We ran rev-vdW-DF2 on Mg adatom on free-standing monolayer 2H-MoTe₂ (remark: not checked against measurements) and found that its binding energy of the free neutral atom to the sheet (positive if bound) is 0.30 eV.